DFT results

| Compound | Symmetry | Functional | Remark | net magnetization [μB per atom] |
|---|---|---|---|---|
| Ba6Sn2N | P2_1/c, No. 14 | DFT-r2SCAN | - | 0.00 |
| K3Sc2NpSe6 | C2/m, No. 12 | r2SCAN+rVV10 | - | 0.33 |
| Ba2Sr7Ca2 | C2/m, No. 12 | DFT-r2SCAN | - | 0.00 |
| Ca8P2N3 | C2/m, No. 12 | DFT-r2SCAN | - | 0.00 |
| C20H22F6S2Sb | P-1, No. 2 | r2SCAN+rVV10 | - | 0.00 |
| honeycomb lithium iridate | - | r2SCAN+D3 | - | 0.00 |
| Sr2CrO4 | Cmce | r2SCAN+U | - | 0.00 |
| CaVOS2 | C2/m | DFT-r2SCAN | - | 0.10 |
| Ba6IrTe2I3 | C2/m | r2SCAN+rVV10 | - | 0.00 |
| CoRhTaO6 | P4_2nm, No. 102 | r2SCAN+U | - | 0.11 |
| C31H24N9O | P1, No. 1 | r2SCAN+rVV10 | - | 0.00 |
| Ba4NBr3 | Pmn2_1, No. 31 | r2SCAN+rVV10 | - | 0.00 |
| Sr6ZnIn | I4/mmm, No. 139 | DFT-r2SCAN | - | 0.00 |
| CoAlF5 | Immm | r2SCAN+U | - | 0.00 |
| Ba3SiO | C2/m, No. 12 | r2SCAN+rVV10 | - | 0.00 |
| SrTiIrO6 | P312 | DFT-r2SCAN | - | 0.00 |
| Ba8Au4Zn | C2/m, No. 12 | DFT-r2SCAN | - | 0.03 |
| Rb8I4Br3 | C2/m, No. 12 | r2SCAN+rVV10 | - | 0.00 |
| zircon-type ytterbium phosphate | - | DFT-r2SCAN | in its own antiferromagnetic order | 0.00 |
| Y4N2S | C2/m, No. 12 | DFT-r2SCAN | - | 0.00 |
| La3PN | P21/m | r2SCAN+rVV10 | - | 0.00 |
| Ca4C3S | P-1, No. 2 | DFT-r2SCAN | - | 0.00 |
| Ba6Sn2P | P2_1/c, No. 14 | DFT-r2SCAN | - | 0.00 |
| Ca5NbN4F2 | Amm2, No. 38 | DFT-r2SCAN | - | 0.00 |